DFT results

| compound | case | functional | remark | result |
|---|---|---|---|---|
| bond cleavage in isolated CoCl2(OH)⁻ giving CoCl2 + OH⁻ | - | ωB97M-V//ωB97X-D3(BJ) | not checked against measurements | dissociation energy at 0 K 3.98 eV |
| non-crystalline In–Ga–Zn oxide with [In]:[Ga]:[Zn] = 2:1:3 | Zn atom (bonded to 5 O; to 4 O without the defect; 3.22 Å from the defect) at an O vacancy holding one H (charge +1; as H on metal; the missing O was bonded to 2 In and 2 Zn; nearest metals In at 1.9 Å, Zn at 1.9 Å, In at 2.4 Å, Zn at 2.4 Å and Zn at 3.7 Å) | r2SCAN meta-GGA | not checked against measurements; a learned potential made the glass; without the cell's charged background, about 0.2 eV higher per unit of positive charge; with the core hole its sign may differ | initial-state Zn 1s binding-energy shift (relative to its element's mean in the defect-free film) -0.41 eV; initial-state Zn 1s binding-energy shift (relative to the same atom without the defect) -0.10 eV |
| isolated W atom on defective free-standing ML 1T-PtSe2 (one V_Se, upper Se sublayer) | - | rev-vdW-DF2 on r²SCAN+rVV10 geometries | not checked against measurements; may not be converged; assumes that the spin changes freely; a lower state that displaces an atom of the sheet isn't counted | barrier to pass through the sheet from its deepest site 3.03 eV |
| cubic indium(III) oxide | missing indium atom next to a nitrogen atom occupying an oxygen lattice site, charge +2, C1 symmetry, further mode above the host's phonon bands: the 3rd highest of 4, largest on an O with 3 In as neighbours | r2SCAN meta-GGA | the defect has a further local mode, which wasn't calculated | harmonic wavenumber 658 cm-1 |
| bare Si(100), with buckled dimers (p(2×2)) | C atom (bonded to H, N and 2 C; one of 2 alike) of intact adsorbed SiH3(NiPr2), coverage 0.85 per nm² | r²SCAN on r²SCAN+rVV10 geometries | at best metastable, as a reacted form is lower | Bader charge of C (ground state) 0.36 e; Bader charge of C (with the core hole, counting its charge) -0.74 e; adsorbate's gain of Bader electrons with the core hole (which overstates the charge transfer) 0.17 |
| gas-phase dissociative electron attachment e⁻ + Ni(CO)2(NMe3) → Ni(CO)2⁻ + NMe3 | - | PBE0-D3(BJ)//ωB97X-D3(BJ) | not checked against measurements; the double hybrid and the other functionals disagree | thermochemical threshold energy at 0 K 0.34 eV |
| amorphous InGaZnO4 with 6.9 OH per nm² | surface O atom (bonded to Ga, and to Mo of the adsorbate; 0.3 Å above the adsorbate-free surface's top heavy atom) beside the adsorbed product of the step O-MoO2Cl* + H2O → O-MoO2(OH)* + HCl (earlier: MoO2Cl2 binds at O-H and loses Cl as HCl), coverage 0.86 per nm² | PBEsol ΔSCF on r²SCAN+rVV10 geometries | its lab check passed, but had no case like this; one small patch, and a learned potential made the glass; the surface is metastable, as it has a lower form; the product may have lower forms | core-level O 1s binding energy (from the vacuum level of the adsorbate-free surface, calibrated to one measured line) 536.50 eV; core-level O 1s binding-energy shift (relative to the substrate's own line) 1.86 eV |
| Mo((CH3)3CNH)(NH2) adsorbed on Mo/N-terminated β-Mo2N(001) | - | RPBE//rev-vdW-DF2 | the same calculation in rev-vdW-DF2 missed its lab check; the program warned about an electronic state | formation energy (against Mo(s), CH4(g), NH3(g) and H2(g)) 3.37 eV |